Simulation summary

[DFT-r2SCAN] orthorhombic Au4Ba3Sn4 (space group #71), (112) surface: γ_surf = 0.61 J/m^2
[r2SCAN+rVV10] monoclinic Nb2O13Se4 (space group #7), (010) surface: γ_surf = 0.75 J/m^2